| crystal | symmetry | system | method | remark | result |
|---|---|---|---|---|---|
| Ta4N3 | I4/mmm | Ni migration by the interstitial mechanism, vacancy-ordered rock-salt structure | HSE06 on r2SCAN geometries | not checked against measurements; a lower path may be missing; a hybrid on so coarse a k-mesh is unreliable in a metal | migration barrier within the (001) plane 4.35 eV |
| diffusion of the pair of substitutional Co and a vacancy on Ru sites in bulk CsCl-type RuAl | - | - | r²SCAN | not checked against measurements | diffusion barrier 2.21 eV |
| dinickel silicide | Pnma | interstitial Cd diffusion, cell setting with b < a < c | optB86b-vdW on r2SCAN geometries | not checked against measurements; the whole cell distorts, so it may depend on the cell's size | energy barrier for migration parallel to [010] 1.35 eV; migration barrier in all three dimensions 1.51 eV; highest saddle-point energy along the Cd diffusion path relative to bulk Cd 6.31 eV |
| Σ3 (112)[1-10] symmetric tilt grain-boundary diffusion of the substitutional In–vacancy pair, vacancy on Ni sites, in CsCl-type NiAl | - | - | RPBE | not checked against measurements; a path might leave an antisite behind; a lower path may exist | barrier height for diffusive migration along [1-10] 2.28 eV; barrier height for diffusive migration along [11-1] 2.98 eV; minimum migration barrier over directions, relative to the bulk value -0.07 eV; migration barrier in the easiest direction minus the bulk's, plus the segregation energy -1.15 eV |
| hafnium nitride | Fm-3m | interstitial Os diffusion | optB86b-vdW on r2SCAN geometries | not checked against measurements | migration barrier in all three dimensions 0.57 eV; highest saddle-point energy along the Os diffusion path relative to bulk Os 11.05 eV; true interstitial energy above the ground-state configuration on a host lattice site 0.23 eV; interstitial migration energy E_m along a path that never takes a substitutional site 0.34 eV |
| diffusion of the interstitial C along the coincidence interface of Al-terminated θ-CuAl2(001) with Ta-terminated WC-type TaN(0001) | - | 3:15 surface unit cells, twist angle 15°, in-plane strain in TaN of 0.1% and -3.7% | RPBE | the same calculation in r2SCAN missed its lab check; an idealized interface; some host atoms leave their sites in the lowest form | barrier height for diffusive migration along [010] 1.12 eV; barrier height for diffusive migration along [-100] 1.12 eV; minimum migration barrier over directions, relative to the bulk value 0.34 eV; migration barrier in the easiest direction minus the bulk's, plus the segregation energy -0.08 eV |
| RuSi | Pm-3m | Hf migration by the vacancy mechanism, on Ru's site, paired with a vacancy of Ru | r²SCAN | not checked against measurements; an upper bound; activation energies built on it missed their lab check | migration barrier in all three dimensions 3.38 eV; highest saddle-point energy for solute jumps, relative to the most stable solute–vacancy pair 2.91 eV |
| zirconium | P6₃/mmc | vacancy-assisted In migration, on the Zr sublattice, in a pair with one Zr vacancy | RPBE on r2SCAN geometries | not checked against measurements | migration barrier within the (001) plane 0.74 eV; upper limit on the migration energy for diffusion in all three dimensions 0.82 eV; highest saddle-point energy for solute jumps, relative to the most stable solute–vacancy pair 0.72 eV; solute–vacancy binding enthalpy at 0 K (positive when the pair is bound) 0.05 eV |
| cubic Sc2O3 | Ia-3 | Co migration by the interstitial mechanism, path: the lowest for long-range travel, charge +1 | PBEsol | not checked against measurements | activation energy for migration 1.46 eV; migration volume (positive if pressure raises the barrier) 3.9 Å³ |
| intermetallic Ni₂Al₃ | P-3m1 | vacancy-assisted Nb migration, on the Al sublattice, in a pair with one Al vacancy | PBEsol on r2SCAN geometries | not checked against measurements; a lower resting form in this method isn't counted; a structure wasn't relaxed in its final electronic state; an upper bound; activation energies built on it missed their lab check | migration barrier within the (001) plane 0.80 eV; upper limit on the migration energy for diffusion in all three dimensions 1.15 eV; highest saddle-point energy for solute jumps, relative to the most stable solute–vacancy pair 0.75 eV |
| titanium silicon carbide | P6₃/mmc | vacancy-assisted Mo migration, on the Si sublattice, in a pair with one Si vacancy | r²SCAN | not checked against measurements; activation energies built on it missed their lab check | migration barrier within the (001) plane 1.07 eV; highest saddle-point energy for solute jumps, relative to the most stable solute–vacancy pair 1.07 eV |